Simulation summary

When pyrite-type platinum diantimonide in Pa-3 is calculated with r²SCAN, the crystallographic density D_x is 10.59 g cm⁻³, the mean distance to the closest neighbouring atom is 2.697 angstrom, the lattice parameter a is 6.504 angstrom and the avg. 1NN shell distance (Sb site) is 2.697 angstrom. Measurements on it find a density of 10.97 g/cm³ (geversite, X-ray density) and a = 6.428 Å.
We ran r²SCAN on HfRh2Zn in Fm-3m and found that its crystallographic density D_x is 12.37 g cm⁻³, its mean distance to the closest neighbouring atom is 2.696 angstrom, its lattice parameter a is 6.227 angstrom and its mean distance between the hafnium site and the 12 closest atoms is 2.835 angstrom.
When TiBrCl2 in P1 is calculated with r2SCAN+D3(BJ), the crystallographic density D_x is 3.306 g cm⁻³, the mean distance to the closest neighbouring atom is 2.429 angstrom, the lattice parameter a is 6.140 angstrom, the unit-cell parameter b is 6.146 angstrom, the unit-cell edge length c is 6.412 angstrom and the average distance d_avg from Ti to the 6 nearest atoms is 2.472 angstrom.
When Be2PbSiP4 in I-4 is calculated with r²SCAN, the crystallographic density D_x is 4.190 g cm⁻³, the mean distance to the closest neighbouring atom is 2.240 angstrom, the lattice parameter a is 5.301 angstrom, the unit-cell edge length c is 10.64 angstrom and the mean distance between the lead site and the 4 closest atoms is 2.568 angstrom.
When Cs2SnCl3I in I4mm is calculated with r²SCAN, the crystallographic density D_x is 3.541 g cm⁻³, the mean distance to the closest neighbouring atom is 3.107 angstrom, the lattice parameter a is 5.585 angstrom, the unit-cell edge length c is 18.58 angstrom and the mean distance between the tin site and the 5 closest atoms is 2.768 angstrom.
When W3Mo6Mn2Cr in Imm2 is calculated with r²SCAN, the crystallographic density D_x is 12.28 g cm⁻³, the mean distance to the closest neighbouring atom is 2.654 angstrom, the lattice parameter a is 4.348 angstrom, the unit-cell parameter b is 13.04 angstrom, the unit-cell edge length c is 6.151 angstrom and the average distance d_avg from Cr to the 8 nearest atoms is 2.655 angstrom.
When Cs2NaGaH6 in Fm-3m is calculated with r²SCAN, the crystallographic density D_x is 3.836 g cm⁻³, the mean distance to the closest neighbouring atom is 2.116 angstrom, the lattice parameter a is 8.578 angstrom and the mean distance between the gallium site and the 6 closest atoms is 1.794 angstrom.
When L12 CrPt3 in Pm-3m (+1.5% biaxial strain in the (110) plane) is calculated with r²SCAN, the crystallographic density D_x is 17.57 g cm⁻³, the mean distance to the closest neighbouring atom is 2.723 angstrom, the shortest bond length from Pt to its first coordination sphere is 2.723 angstrom, the first-shell Pt bond distance (max.) is 2.796 angstrom and the out-of-plane strain ε_⊥ for the (110) orientation is -1.185 %.
We ran r²SCAN on Pb2Zn3S2Se3 in R3m and found that its crystallographic density D_x is 5.631 g cm⁻³, its mean distance to the closest neighbouring atom is 2.502 angstrom, its lattice parameter a is 4.013 angstrom, its unit-cell edge length c is 57.83 angstrom and its mean distance between the lead site and the 4 closest atoms is 2.913 angstrom.
When In2SnS5 in P1 is calculated with HSE06, the crystallographic density D_x is 3.438 g cm⁻³, the mean distance to the closest neighbouring atom is 2.393 angstrom, the lattice parameter a is 6.391 angstrom, the unit-cell parameter b is 6.542 angstrom, the unit-cell edge length c is 6.862 angstrom and the avg. 1NN shell distance (S site) is 2.467 angstrom.
When ZrSnO4 in Pc is calculated with r²SCAN, the crystallographic density D_x is 6.412 g cm⁻³, the mean distance to the closest neighbouring atom is 2.030 angstrom, the lattice parameter a is 5.160 angstrom, the unit-cell parameter b is 5.027 angstrom, the unit-cell edge length c is 5.489 angstrom and the β angle of the conventional unit cell is 94.87 deg.
We ran r²SCAN on Ba2CaO3 in C2/c and found that its crystallographic density D_x is 4.940 g cm⁻³, its mean distance to the closest neighbouring atom is 2.321 angstrom, its lattice parameter a is 6.363 angstrom, its unit-cell parameter b is 11.86 angstrom, its unit-cell edge length c is 12.97 angstrom and its β angle of the conventional unit cell is 94.79 deg.
We ran PBEsol on In4Br3Cl in Cm and found that its crystallographic density D_x is 5.136 g cm⁻³, its mean distance to the closest neighbouring atom is 2.947 angstrom, its lattice parameter a is 8.866 angstrom, its unit-cell parameter b is 8.959 angstrom, its unit-cell edge length c is 6.394 angstrom and its β angle of the conventional unit cell is 110.8 deg.
We ran r²SCAN on WV2B6 in P6/mmm and found that its crystallographic density D_x is 7.977 g cm⁻³, its mean distance to the closest neighbouring atom is 1.912 angstrom, its lattice parameter a is 5.227 angstrom, its unit-cell edge length c is 3.085 angstrom and its mean distance between the tungsten site and the 12 closest atoms is 2.341 angstrom.
When CuH2N in P-421m is calculated with r2SCAN+D3(BJ), the crystallographic density D_x is 4.439 g cm⁻³, the mean distance to the closest neighbouring atom is 1.317 angstrom, the lattice parameter a is 3.497 angstrom and the mean distance between the copper site and the 8 closest atoms is 2.290 angstrom.
When Sc2S2Te in R3m is calculated with r2SCAN+rVV10, the crystallographic density D_x is 3.959 g cm⁻³, the mean distance to the closest neighbouring atom is 2.645 angstrom, the lattice parameter a is 3.815 angstrom, the unit-cell edge length c is 28.12 angstrom and the mean distance between the scandium site and the 6 closest atoms is 2.694 angstrom.